With r2SCAN, we obtain for rhombohedral In3VO6(11-20) in R-3, #148 a surface formation energy of 1.0 J/m².

Calculations on orthorhombic Ti3Mo3B4(131) in Amm2, #38 with r2SCAN yield a surface formation energy of 3.2 J/m².

With r2SCAN+rVV10, we obtain for orthorhombic LaI2Br(021) in Cmc21, #36 a surface formation energy of 0.2 J/m².

With r2SCAN, we obtain for cubic Ba4Au3Si20(211) in Pm-3n, #223 a surface formation energy of 0.9 J/m².

Calculations on the (110) surface of ErNiRh2B in P4/mmm (no spin) with r2SCAN yield a surface formation energy of 2.3 J/m².

Calculations on the (211) surface of antiperovskite Ca3SnO in Pm-3m with r2SCAN yield a surface formation energy of 1.0 J/m².

Calculations on the (331) surface of MgAuSb in F-43m with r2SCAN yield a surface formation energy of 0.7 J/m².

Calculations on trigonal SrSnTeO6(10-11) in P312, #149 with r2SCAN (remark: may be polar) yield a surface formation energy of 1.1 J/m².

With r2SCAN, we obtain for the (411) surface of TiFe7 in Im-3m a surface formation energy of 2.5 J/m².

Calculations on the (211) facet of cubic C (carbon) in Fd-3m, #227 with r2SCAN yield a surface formation energy of 5.0 J/m². In experiments on C (diamond, Fd-3m), the surface energy is 5 J/m² (freshly cleaved, rounded value).

Calculations on perovskite calcium manganite(001) in Pnma, #62 with r2SCAN+U yield a surface formation energy of 1.4 J/m².

Calculations on tetragonal Ti2NbBi(210) in P42/mmc, #131 with r2SCAN yield a surface formation energy of 1.4 J/m².

With r2SCAN, we obtain for the (031) surface of CaZn2 in Imma a surface formation energy of 0.9 J/m².

With r2SCAN, we obtain for the (010) facet of CIPS (CIPS) (remark: perhaps lowered by a distortion) a surface formation energy of 0.3 J/m².

With r2SCAN, we obtain for the (10-11) surface of TaN in P-62m a surface formation energy of 2.6 J/m².

Calculations on monoclinic Sr2InF7(102) in P21/c, #14 with r2SCAN yield a surface formation energy of 0.5 J/m².

With r2SCAN+rVV10, we obtain for the (021) facet of monoclinic Ba(O2)2 (barium superoxide) in C2/c, #15 a surface formation energy of 0.4 J/m².

Calculations on cubic spinel germanium nitride(100) with r2SCAN yield a surface formation energy of 1.9 J/m².

With r2SCAN, we obtain for monoclinic ScHf5N5(201) in C2/m, #12 a surface formation energy of 2.1 J/m².

With r2SCAN+rVV10, we obtain for orthorhombic K2ZnTe2(120) in Ibam, #72 a surface formation energy of 0.3 J/m².

Calculations on tetragonal LiAgO(110) in I4/mmm, #139 with r2SCAN yield a surface formation energy of 0.4 J/m².

With r2SCAN, we obtain for rhombohedral Zr3VFe8(02-21) in R3m, #160 a surface formation energy of 2.4 J/m².

Calculations on the (130) surface of Tl2In in Cmmm with r2SCAN yield a surface formation energy of 0.3 J/m².

Calculations on trigonal Hf6ON2(11-22) in P-31m, #162 with r2SCAN yield a surface formation energy of 2.4 J/m².